compound & symmetry & case & functional & remark & result \\
\hline
S3 Ti1 V1 & P2_1/m, #11 & substitutional phosphorus impurity at the sulfur site (4-fold site), substitution level 1/18 & r²SCAN & - & D(E) averaged from about 0.4 eV below to about 0.4 eV above EF 0.626 states/eV per atom \\
Pt2 S2 Se1 Te1 & Cm, #8 & - & rev-vdW-DF2 & - & D(E) averaged from about 0.4 eV below to about 0.4 eV above EF 0.218 states/eV per atom \\
N2 Ti1 W1 & P3m1, #156 & neutral tungsten vacancy (site 2 of 2), 32-atom host supercell & PBEsol & - & D(E) averaged from about 0.4 eV below to about 0.4 eV above EF 0.600 states/eV per atom \\
Mo3 N7 Ta1 W3 & Cm, #8 & substitutional chromium impurity at the molybdenum site (site 1 of 3), substitution level 1/9 & HSE06 & - & D(E) averaged from about 0.4 eV below to about 0.4 eV above EF 0.338 states/eV per atom; degree of spin polarisation around EF 1.18 %; total spin moment per cell 3.259 μB; largest single-site spin moment (m_max) 2.835 μB \\
Au4 Ta1 & I4/mmm, #139 & substitutional niobium impurity at the tantalum site, substitution level 1/5 & MS1 & - & D(E) averaged from about 0.4 eV below to about 0.4 eV above EF 0.455 states/eV per atom \\
Sr1 Zn2 & P6_3/mmc, #194 & - & PBEsol & - & D(E) averaged from about 0.4 eV below to about 0.4 eV above EF 0.524 states/eV per atom \\
Co1 Ta2 & I4/mcm, #140 & substitutional magnesium impurity at the cobalt site, substitution level 1/8 & HSE06 & - & D(E) averaged from about 0.4 eV below to about 0.4 eV above EF 0.663 states/eV per atom \\
C2 Sn2 Ta3 Ti1 & P3m1, #156 & - & r2SCAN+SOC & - & D(E) averaged from about 0.4 eV below to about 0.4 eV above EF 0.463 states/eV per atom \\
In4 Sn5 & I4/mmm, #139 & substitutional lead impurity at the tin site (next to 8 In and 4 Sn), substitution level 1/15 & HSE06 & doubtful & D(E) averaged from about 0.4 eV below to about 0.4 eV above EF 0.412 states/eV per atom \\
In1 Mg1 Sr3 & C2/c, #15 & substitutional silicon impurity at the indium site, substitution level 1/6 & r²SCAN & - & D(E) averaged from about 0.4 eV below to about 0.4 eV above EF 0.656 states/eV per atom \\
Ca3 La1 Mg4 & P4/mmm, #123 & neutral magnesium vacancy (next to 4 Ca and 4 La), 32-atom host supercell & rev-vdW-DF2 & - & D(E) averaged from about 0.4 eV below to about 0.4 eV above EF 0.987 states/eV per atom \\
Ag2 S6 Te1 V3 & P-62m, #189 & substitutional copper impurity at the silver site, substitution level 1/6 & optB88-vdW & - & D(E) averaged from about 0.4 eV below to about 0.4 eV above EF 0.477 states/eV per atom \\
Nb4 Ti4 Zn1 & I4/mmm, #139 & - & PBEsol & - & D(E) averaged from about 0.4 eV below to about 0.4 eV above EF 1.238 states/eV per atom \\
CsCl-type CaPd & Pm-3m & neutral N interstitial, 32-atom cell & WC & - & D(E) averaged from about 0.4 eV below to about 0.4 eV above EF 0.369 states/eV per atom \\
Cr3Si-type Nb3Si & - & - & HSE12s & - & D(E) averaged from about 0.4 eV below to about 0.4 eV above EF 0.909 states/eV per atom \\
La4Sc4Ge4CN & Cmmm & - & r²SCAN & - & D(E) averaged from about 0.4 eV below to about 0.4 eV above EF 0.489 states/eV per atom; alloy formation enthalpy from the I4/mmm parent compounds La2Sc2Ge2N and La2Sc2Ge2C -3.610 meV/atom \\
Al3 Co2 Pt1 & P2/m, #10 & - & r2SCAN+rVV10 & - & D(E) averaged from about 0.4 eV below to about 0.4 eV above EF 0.418 states/eV per atom \\
Au1 Nb2 Ta3 & P4/mmm, #123 & - & PBEsol & - & D(E) averaged from about 0.4 eV below to about 0.4 eV above EF 0.953 states/eV per atom \\
ScHfZrAl3 & Imm2 & - & HSE06 & - & D(E) averaged from about 0.4 eV below to about 0.4 eV above EF 0.567 states/eV per atom \\
In3 Ir2 Rh1 Ti3 & P-62m, #189 & - & r2SCAN+SOC & doubtful: the average over energy may be far from the value at the Fermi level itself, and can even change the other way & D(E) averaged from about 0.4 eV below to about 0.4 eV above EF 0.505 states/eV per atom \\
Cu3 Si1 Te4 & I-42m, #121 & substitutional cobalt impurity at the copper site (site 2 of 2), substitution level 1/12 & EV93 & - & D(E) averaged from about 0.4 eV below to about 0.4 eV above EF 0.427 states/eV per atom; degree of spin polarisation around EF 3.23 %; total spin moment per cell 2.333 μB; largest single-site spin moment (m_max) 1.971 μB \\
Mg1 O4 Ru1 & Pnc2, #30 & neutral ruthenium-on-magnesium antisite, 24-atom host supercell & optB86b-vdW & - & D(E) averaged from about 0.4 eV below to about 0.4 eV above EF 0.658 states/eV per atom \\
Ti2ZrMoTe8 & P2/m & - & HSE06 & not the ground state & D(E) averaged from about 0.4 eV below to about 0.4 eV above EF 0.238 states/eV per atom; degree of spin polarisation around EF 34.56 %; largest single-site spin moment (m_max) 2.141 μB \\
Mg1 N1 Y3 & Pm-3m, #221 & - & LDA & - & D(E) averaged from about 0.4 eV below to about 0.4 eV above EF 0.920 states/eV per atom \\
Al3 Cu2 Pd1 Zr3 & P31m, #157 & - & optB88-vdW & - & D(E) averaged from about 0.4 eV below to about 0.4 eV above EF 0.577 states/eV per atom \\
Ge1 La5 Se4 & I4/m, #87 & neutral selenium self-interstitial, 30-atom host supercell & HSE06 & - & D(E) averaged from about 0.4 eV below to about 0.4 eV above EF 0.341 states/eV per atom \\
Ca3 Ir2 Zn3 & Cmcm, #63 & - & MGGAC & - & D(E) averaged from about 0.4 eV below to about 0.4 eV above EF 0.376 states/eV per atom \\
Co1 Ti5 & P6_3/mmc, #194 & neutral titanium vacancy (12-fold site), 36-atom host supercell & r²SCAN & doubtful: the average over energy may be far from the value at the Fermi level itself, and can even change the other way & D(E) averaged from about 0.4 eV below to about 0.4 eV above EF 1.132 states/eV per atom \\
Bi1 La3 Se2 & P-3m1, #164 & - & r²SCAN & - & D(E) averaged from about 0.4 eV below to about 0.4 eV above EF 0.511 states/eV per atom \\
Ag2 Ga1 Sn1 Sr1 & Imm2, #44 & neutral gallium self-interstitial, 25-atom host supercell & PBEsol & - & D(E) averaged from about 0.4 eV below to about 0.4 eV above EF 0.354 states/eV per atom \\
O1 Zr3 & P6_322, #182 & - & LDA & - & D(E) averaged from about 0.4 eV below to about 0.4 eV above EF 0.723 states/eV per atom \\
Cu1 Mg3 Sc4 & P4/mmm, #123 & - & r²SCAN & - & D(E) averaged from about 0.4 eV below to about 0.4 eV above EF 0.898 states/eV per atom \\